First-principles data

ZnAg2CaF8(010) surface [C2/m, #12], film 10.3 angstroms in thickness / r2SCAN / electronic DOS in a window of about ±0.2 eV centered on the Fermi energy: 0.486 states/eV per atom
SnIn2ZnSr [I4mm, #107] / PBEsol / electronic DOS in a window of about ±0.2 eV centered on the Fermi energy: 0.252 states/eV per atom
ScRu2P2 [I4/mmm], (100) surface, 6.0 Å film / PBEsol / electronic DOS in a window of about ±0.2 eV centered on the Fermi energy: 0.650 states/eV per atom
PtPd2Te6 [R-3], (11-20) surface, 10.5 Å film / HSE06 / electronic DOS in a window of about ±0.2 eV centered on the Fermi energy: 0.272 states/eV per atom
B20 NiSi [P213], (001) surface, 4.5 Å film / optPBE-vdW (remark: doubtful) / electronic DOS in a window of about ±0.2 eV centered on the Fermi energy: 0.492 states/eV per atom
Zn6HfSc2(10-10) surface [P6/mmm, #191], film 12.9 angstroms in thickness / HSE06 / electronic DOS in a window of about ±0.2 eV centered on the Fermi energy: 0.655 states/eV per atom
AuPd2InSn2 [P-3m1], (10-10) surface, 4.0 Å film / r²SCAN+SOC / electronic DOS in a window of about ±0.2 eV centered on the Fermi energy: 0.543 states/eV per atom
Cu5Pt4Co(001) surface [P-1, #2], film 11.3 angstroms in thickness / vdW-DF-C09 / electronic DOS in a window of about ±0.2 eV centered on the Fermi energy: 0.939 states/eV per atom / spin polarization around the Fermi energy: -49.83 % / maximum local spin moment: 1.892 μ_B
ZrSc3(11-20) surface [P-6m2, #187], film 8.1 angstroms in thickness / r²SCAN+SOC / electronic DOS in a window of about ±0.2 eV centered on the Fermi energy: 1.649 states/eV per atom
Pd3Te2(100) surface [Cmcm, #63], film 3.9 angstroms in thickness / BEEF-vdW / electronic DOS in a window of about ±0.2 eV centered on the Fermi energy: 0.620 states/eV per atom
Ta3W2Mo2 [P-1], (010) surface, 11.9 Å film / r2SCAN / electronic DOS in a window of about ±0.2 eV centered on the Fermi energy: 0.704 states/eV per atom
WTa(100) surface [P-1, #2], film 10.5 angstroms in thickness / PBEsol / electronic DOS in a window of about ±0.2 eV centered on the Fermi energy: 0.934 states/eV per atom
NiRu3(11-20) surface [P-6m2, #187], film 8.0 angstroms in thickness / PBEsol / electronic DOS in a window of about ±0.2 eV centered on the Fermi energy: 1.435 states/eV per atom
Ru3Sc4Si, (110)-oriented slab, ~9 Å thick, indexed on the ordered crystal's axes / PBEsol / electronic DOS in a window of about ±0.2 eV centered on the Fermi energy: 0.811 states/eV per atom
TaHfSe2Te2 [P2/m, #10] / HSEsol / electronic DOS in a window of about ±0.2 eV centered on the Fermi energy: 0.361 states/eV per atom
Al5Ni4Nb [P4/mmm, #123] / HSE06 / electronic DOS in a window of about ±0.2 eV centered on the Fermi energy: 0.283 states/eV per atom
FeMn2Ge(110) surface [F-43m, #216], film 4.0 angstroms in thickness / LDA+SOC / electronic DOS in a window of about ±0.2 eV centered on the Fermi energy: 1.038 states/eV per atom / maximum local spin moment: 3.528 μ_B / maximum absolute m_orb over all atomic sites: 0.038 μ_B
Co2YSi2(100) surface [I4/mmm, #139], film 7.7 angstroms in thickness / r2SCAN / electronic DOS in a window of about ±0.2 eV centered on the Fermi energy: 0.755 states/eV per atom
In2AuNi, (11-20)-oriented slab, about 8 Å thick, with silver in place of the outermost indium / PBEsol / electronic DOS in a window of about ±0.2 eV centered on the Fermi energy: 0.419 states/eV per atom
Ti5Ru4Zn [P4/mmm] / r2SCAN / electronic DOS in a window of about ±0.2 eV centered on the Fermi energy: 0.265 states/eV per atom
GaAg2SrS4(100) surface [I-42m, #121], film 6.7 angstroms in thickness / r²SCAN+D3(BJ) / electronic DOS in a window of about ±0.2 eV centered on the Fermi energy: 0.553 states/eV per atom
LaZnAsN [P63mc] / r2SCAN / electronic DOS in a window of about ±0.2 eV centered on the Fermi energy: 0.925 states/eV per atom
NiPt4V5(101) surface [P4/mmm, #123], film 7.9 angstroms in thickness / r2SCAN / electronic DOS in a window of about ±0.2 eV centered on the Fermi energy: 1.064 states/eV per atom
Mo3VTa2 [P4/mmm, #123] / BEEF-vdW / electronic DOS in a window of about ±0.2 eV centered on the Fermi energy: 0.720 states/eV per atom
Zr4N5 [C2/m], (001) surface, 6.8 Å film / r2SCAN / electronic DOS in a window of about ±0.2 eV centered on the Fermi energy: 0.244 states/eV per atom
ordered Ba0.5Sr0.5, (10-10)-oriented slab, film thickness ~11 Å / HSEsol / electronic DOS in a window of about ±0.2 eV centered on the Fermi energy: 1.253 states/eV per atom
Zn2Fe(001) surface [I4_1/amd, #141], film 21.8 angstroms in thickness / HSE06 / electronic DOS in a window of about ±0.2 eV centered on the Fermi energy: 0.207 states/eV per atom / spin polarization around the Fermi energy: 3.24 % / maximum local spin moment: 3.030 μ_B
CrMo8(110) surface [I4/mmm, #139], film 13.1 angstroms in thickness / HSE06 / electronic DOS in a window of about ±0.2 eV centered on the Fermi energy: 0.543 states/eV per atom
SnZnRhIr(110) surface [F-43m, #216], film 11.0 angstroms in thickness / PBEsol / electronic DOS in a window of about ±0.2 eV centered on the Fermi energy: 0.467 states/eV per atom
AlTiSiN [P63mc], (10-10) surface, 7.4 Å film / PBEsol (remark: doubtful: the cells may differ in a second way, such as a distortion that only some of them made, so their differences needn't come from the stated change) / electronic DOS in a window of about ±0.2 eV centered on the Fermi energy: 0.649 states/eV per atom
TaMo [C2/m], (100) surface, 4.0 Å film / r²SCAN+SOC / electronic DOS in a window of about ±0.2 eV centered on the Fermi energy: 1.102 states/eV per atom
Ru2SrSiP(100) surface [I4mm, #107], film 6.2 angstroms in thickness / BEEF-vdW / electronic DOS in a window of about ±0.2 eV centered on the Fermi energy: 0.740 states/eV per atom